| Compound | Symmetry | Case | Functional | Result |
|---|---|---|---|---|
| RuIrNi4Al2C | P4/mmm | uniaxially strained by +3.6% along [110] | DFT (PBEsol) | theoretical band gap 0.00 eV |
| zirconium tantalum nitride Zr3Ta5N8 | Amm2 | fixed Ta5Nb3N8 cell | r2SCAN meta-GGA | compression modulus 375 GPa |
| cesium rubidium manganese antimonide CsRb3Mn2Sb4 | Amm2 | - | MACE-MPA-0 (machine-learned potential) | E_f -0.25 eV per atom |
| LiHg2InSe2S2 | P-4 | +1% biaxial strain parallel to (001) | rSCAN | theoretical minimum direct energy gap 0.998 eV |
| YTaN2O | P4mm | - | HSE06 hybrid DFT | V/N 14.0 Å³ per atom |
| InAsS4 | I-4 | - | HSE06 hybrid DFT | theoretical band gap 3.17 eV |
| intermetallic YPt2Pb | P63/mmc | - | r2SCAN meta-GGA | V/N 21.1 Å³ per atom |
| intermetallic WFeNi6 | P4/mmm | - | DFT (PBEsol) | density of states within about 0.2 eV of the Fermi energy 1.218 states/eV per atom; spin polarization ratio near the Fermi energy -39.71 %; maximum local spin moment 2.940 μB; magnetocrystalline anisotropy energy (positive for an easy axis) 0.075 meV/atom; magneto-crystalline anisotropy energy (MAE) per volume (positive values favour an easy axis) 1.083 MJ/m³; element-resolved orbital moment for the most magnetic element 0.073 μB |
| NO2 | P-1 | at 1.5 GPa | r2SCAN+rVV10 | theoretical band gap 2.78 eV |
| Pb3CdTe4 | P-43m | - | GFN1-xTB (tight binding) | elastic tensor component C11 50.65 GPa; elastic tensor component C12 41.24 GPa; elastic tensor component C44 -8.93 GPa |
| Y4SbTe3 | Cmmm | - | r2SCAN meta-GGA | density of states within about 0.2 eV of the Fermi energy 0.467 states/eV per atom |
| intermetallic SrPd2GaAl | I-4m2 | - | MACE-MPA-0 (machine-learned potential) | compression modulus 64 GPa |
| vanadium boride VB | I41/amd | at 10 gigapascals | SG4 | density of states within about 0.2 eV of the Fermi energy 0.319 states/eV per atom |
| neptunium nickel germanide NpNi2Ge2 | P4/mmm | - | PBEsol+SOC | maximum local spin moment 3.133 μB; largest magnitude of the atomic orbital moment μL 3.249 μB |
| copper manganese oxide CuMnO2 | R-3m | - | r2SCAN meta-GGA | magnetic moment per atom 1.00 μ_B/atom |
| CuFeBi | P4/nmm | - | HISS | magnetic moment per atom 0.91 μ_B/atom |